Simulation summary

optB88-vdW//rev-vdW-DF2 predicts that NH3* decomposition to NH2* and H* on the (10-15) face of ruthenium carrying 1.8 acetylacetonate groups per square nanometer (1.69 nm² cell, acac: acetylacetonate) (remark: the same calculation in rev-vdW-DF2 missed its lab check on clean surfaces' barriers) has an activation barrier from the adsorbed reactant of 1.21 eV and a reverse activation barrier from the separately adsorbed products of 1.45 eV.
r2SCAN+rVV10//rev-vdW-DF2 gives the reaction IrCp(CO)2* → Ir(cyclo[CCHCHCHCH])(CO)2* + H* on Ir(111) precovered with 3.7 NH per nm² (slab cell with a surface area of 1.61 nm²) (remark: the same calculation in rev-vdW-DF2 missed its lab check on clean surfaces' barriers; an adsorbate's ring lies on the surface, and has nearly left its metal; the layer has a lower arrangement that the search missed; the layer rearranges into a higher form than its reference, and a lower one may exist; the search may have missed a lower arrangement of the layer) an activation barrier from the adsorbed reactant of 0.79 eV.
r2SCAN+rVV10//rev-vdW-DF2 gives the loss of one Cl atom from adsorbed MoO2Cl2 to the Mo(110) surface, leaving MoO2Cl* and Cl*, at an oxygen precoverage of 10.7 atoms per nm² (slab cell with a surface area of 1.12 nm²) (remark: the same calculation in rev-vdW-DF2 missed its lab check on clean surfaces' barriers; the layer rearranges into a higher form than its reference, and a lower one may exist; an adsorbed state may be short-lived; it may split as it lands; the layer has a lower arrangement that the search missed; the saddle has no imaginary mode on a rigid slab; DFT didn't follow the whole path) an activation barrier from the adsorbed reactant of 0.24 eV.
optB88-vdW//rev-vdW-DF2 gives the reaction CH3OH* → CH3* + OH* on Rh(211) precovered with 1.7 acac per nm² (1.78 nm² cell, acac: acetylacetonate) (remark: the same calculation in rev-vdW-DF2 missed its lab check on clean surfaces' barriers) an activation barrier from the adsorbed reactant of 1.64 eV, a reverse activation barrier from the separately adsorbed products of 2.21 eV and an energy of the transition state relative to the gas-phase reactant of 0.52 eV.